With optB88-vdW//r2SCAN+rVV10, we obtain for the reaction Ru(PhEt)(Et-chd) → Ru(PhEt)* + Et-chd (Ru(PhEt)(Et-chd) = (1-ethyl-1,4-cyclohexadiene)(ethylbenzene)ruthenium) at a full inhibitor layer of bis(dimethylamino)dimethylsilane (bound by SiMe2(NMe2)2 + H* → SiC4H12N* + C2H7N; 2.1 per nm²), less one molecule per cell, on amorphous SiO2 with 4.1 OH per 100 Å² of surface (1.45 nm² periodic slab model) (remark: not checked against measurements; from a constrained structure, not a true saddle; one patch of a glass that a learned potential made; the constraint may raise the top; the products lie above the transition state; the reference layer relaxed to a lower form; the slab has a lower form) a ΔE‡ relative to the separated reactants of 1.73 eV and a shift of the transition-state energy by the inhibitor, inhibited less uninhibited surface, each at its best site of 1.75 eV.